Calculated properties

| Crystal | Space group | Theory | Result | measured |
|---|---|---|---|---|
| Fe₅SiB₂ | I4/mcm | DFT-PBEsol | ħω_p (majority spin) 1.9 eV; N(E_F) for majority spin 0.33 per eV per atom; λ_ep for majority-spin carriers 0.39; spin-resolved λ_tr for the majority channel 0.39; plasma frequency of the minority-spin carriers 2.2 eV; minority-spin density of states at the Fermi level 0.62 per eV per atom | - |
| beta-V2N | P-31m | DFT (r2SCAN) | plasma frequency along the a axis 3.2 eV; plasma frequency ω_p along c 4.0 eV | - |
| GaTi₄N₃ | P6₃/mmc | DFT (r2SCAN) | unscreened plasma energy ħω_pl 1.7 eV; rms electron speed at E_F 0.29 ×10⁶ m/s; logarithmic average phonon frequency ω_log 34 meV; λ-weighted rms phonon frequency √⟨ω²⟩ 42 meV; electron-phonon coupling constant λ times mean square phonon energy 230 meV²; phonon energy at 50% of the integrated e-ph coupling strength λ 32 meV | - |
| CaLaAgSi₃ | Fmmm | DFT (r2SCAN) | plasma frequency along the a axis 3.2 eV; plasma energy ħω_p in the b direction 2.2 eV; plasma frequency ω_p along c 3.6 eV | - |
| omega-Zr | P6/mmm | DFT (r2SCAN) | unscreened plasma energy ħω_pl 4.0 eV; rms electron speed at E_F 0.41 ×10⁶ m/s; D(E_F) including both spins 0.84 per eV per atom; λ 0.56; electron-phonon coupling parameter for transport 0.56; phonon energy ħω where cumulative λ_tr(ω) reaches λ_tr/2 15 meV | Zr (P63/mmc): electron–phonon coupling constant = 0.41 (empirical value) |
| Zr₂CN | P4/mmm | DFT (r2SCAN) | unscreened plasma energy ħω_pl 6.2 eV; rms electron speed at E_F 0.89 ×10⁶ m/s; logarithmic average phonon frequency ω_log 37 meV; λ-weighted rms phonon frequency √⟨ω²⟩ 46 meV; electron-phonon coupling constant λ times mean square phonon energy 1100 meV²; phonon energy at 50% of the integrated e-ph coupling strength λ 33 meV | - |
| LiN | Immm | DFT (r2SCAN) | unscreened plasma energy ħω_pl 3.8 eV; rms electron speed at E_F 0.53 ×10⁶ m/s; logarithmic average phonon frequency ω_log 37 meV; λ-weighted rms phonon frequency √⟨ω²⟩ 51 meV; electron-phonon coupling constant λ times mean square phonon energy 750 meV²; phonon energy at 50% of the integrated e-ph coupling strength λ 35 meV | - |
| CaRu2Ge2 | I4/mmm | DFT (r2SCAN) | unscreened plasma energy ħω_pl 3.0 eV; rms electron speed at E_F 0.43 ×10⁶ m/s; D(E_F) including both spins 0.33 per eV per atom; λ 0.20; electron-phonon coupling parameter for transport 0.20; phonon energy ħω where cumulative λ_tr(ω) reaches λ_tr/2 16 meV | - |
| Zr7As4 | C2/m | DFT-PBEsol | unscreened plasma energy ħω_pl 2.1 eV; rms electron speed at E_F 0.21 ×10⁶ m/s; D(E_F) including both spins 0.73 per eV per atom; λ 0.45; electron-phonon coupling parameter for transport 0.46; phonon energy ħω where cumulative λ_tr(ω) reaches λ_tr/2 17 meV | - |
| Pd₃S₈ | R-3 | DFT (r2SCAN) | unscreened plasma energy ħω_pl 3.6 eV; rms electron speed at E_F 0.51 ×10⁶ m/s; D(E_F) including both spins 0.37 per eV per atom; λ 0.45; electron-phonon coupling parameter for transport 0.49; phonon energy ħω where cumulative λ_tr(ω) reaches λ_tr/2 20 meV | - |
| BaZn₂Si₂ | I4/mmm | DFT (r2SCAN) | unscreened plasma energy ħω_pl 3.9 eV; rms electron speed at E_F 0.86 ×10⁶ m/s; logarithmic average phonon frequency ω_log 18 meV; λ-weighted rms phonon frequency √⟨ω²⟩ 23 meV; electron-phonon coupling constant λ times mean square phonon energy 160 meV²; phonon energy at 50% of the integrated e-ph coupling strength λ 17 meV | - |
| HfI₃ | P6₃/mcm | PBEsol with spin–orbit coupling | plasma frequency along the a axis 1.1 eV; plasma frequency ω_p along c 3.6 eV | - |
| CaPdAl | Pbcm | DFT (r2SCAN) | unscreened plasma energy ħω_pl 3.8 eV; rms electron speed at E_F 0.58 ×10⁶ m/s; logarithmic average phonon frequency ω_log 17 meV; λ-weighted rms phonon frequency √⟨ω²⟩ 21 meV; electron-phonon coupling constant λ times mean square phonon energy 110 meV²; phonon energy at 50% of the integrated e-ph coupling strength λ 16 meV | - |
| Fe₁₂CoGe₃ | Pm-3m | DFT-PBEsol | ħω_p (majority spin) 2.6 eV; N(E_F) for majority spin 0.27 per eV per atom; λ_ep for majority-spin carriers 0.17; spin-resolved λ_tr for the majority channel 0.17; plasma frequency of the minority-spin carriers 1.9 eV; minority-spin density of states at the Fermi level 0.90 per eV per atom | - |
| Ti3TaAl2C2 | P3m1 | DFT (r2SCAN) | unscreened plasma energy ħω_pl 3.3 eV; rms electron speed at E_F 0.42 ×10⁶ m/s; logarithmic average phonon frequency ω_log 31 meV; λ-weighted rms phonon frequency √⟨ω²⟩ 40 meV; electron-phonon coupling constant λ times mean square phonon energy 310 meV²; phonon energy at 50% of the integrated e-ph coupling strength λ 31 meV | - |
| YSi₃ | I4/mmm | DFT (r2SCAN) | unscreened plasma energy ħω_pl 4.2 eV; rms electron speed at E_F 0.59 ×10⁶ m/s; logarithmic average phonon frequency ω_log 20 meV; λ-weighted rms phonon frequency √⟨ω²⟩ 24 meV; electron-phonon coupling constant λ times mean square phonon energy 370 meV²; phonon energy at 50% of the integrated e-ph coupling strength λ 20 meV | - |
| Hf3AlN | Cmcm | DFT (r2SCAN) | plasma frequency along the a axis 5.7 eV; plasma energy ħω_p in the b direction 1.9 eV; plasma frequency ω_p along c 3.4 eV | - |
| Mo₂Si | I4/mcm | DFT (r2SCAN) | unscreened plasma energy ħω_pl 4.8 eV; rms electron speed at E_F 0.44 ×10⁶ m/s; D(E_F) including both spins 0.67 per eV per atom; λ 0.67; electron-phonon coupling parameter for transport 0.71; phonon energy ħω where cumulative λ_tr(ω) reaches λ_tr/2 20 meV | - |
| Cu₈Si | I4/mmm | DFT (r2SCAN) | plasma frequency along the a axis 7.3 eV; plasma frequency ω_p along c 7.9 eV | - |
| SrAu5 | P6/mmm | PBEsol with spin–orbit coupling | unscreened plasma energy ħω_pl 5.1 eV; rms electron speed at E_F 0.79 ×10⁶ m/s; logarithmic average phonon frequency ω_log 7.2 meV; λ-weighted rms phonon frequency √⟨ω²⟩ 8.8 meV; electron-phonon coupling constant λ times mean square phonon energy 28 meV²; phonon energy at 50% of the integrated e-ph coupling strength λ 6.5 meV | - |
| LiBaGe₂ | Pnma | DFT (r2SCAN) | unscreened plasma energy ħω_pl 2.9 eV; rms electron speed at E_F 0.64 ×10⁶ m/s; logarithmic average phonon frequency ω_log 15 meV; λ-weighted rms phonon frequency √⟨ω²⟩ 20 meV; electron-phonon coupling constant λ times mean square phonon energy 86 meV²; phonon energy at 50% of the integrated e-ph coupling strength λ 13 meV | - |
| L21 Ni₂HfGa | - | PBEsol with spin–orbit coupling | unscreened plasma energy ħω_pl 4.2 eV; rms electron speed at E_F 0.36 ×10⁶ m/s; D(E_F) including both spins 0.71 per eV per atom; λ 0.87; electron-phonon coupling parameter for transport 0.94; phonon energy ħω where cumulative λ_tr(ω) reaches λ_tr/2 7.2 meV | - |
| Ca₃Pd | Pnma | DFT (r2SCAN) | unscreened plasma energy ħω_pl 2.7 eV; rms electron speed at E_F 0.40 ×10⁶ m/s; logarithmic average phonon frequency ω_log 9.2 meV; λ-weighted rms phonon frequency √⟨ω²⟩ 13 meV; electron-phonon coupling constant λ times mean square phonon energy 25 meV²; phonon energy at 50% of the integrated e-ph coupling strength λ 9.2 meV | - |
| SrLaPt₂As₂ | P-3m1 | PBEsol with spin–orbit coupling | unscreened plasma energy ħω_pl 3.5 eV; rms electron speed at E_F 0.60 ×10⁶ m/s; logarithmic average phonon frequency ω_log 10 meV; λ-weighted rms phonon frequency √⟨ω²⟩ 13 meV; electron-phonon coupling constant λ times mean square phonon energy 59 meV²; phonon energy at 50% of the integrated e-ph coupling strength λ 8.9 meV | - |